compound  symmetry  method  magnetization M [μB per atom]
trigonal LiSc$_{3}$Zr$_{4}$Tc$_{16}$  P3m1  r²SCAN  0.00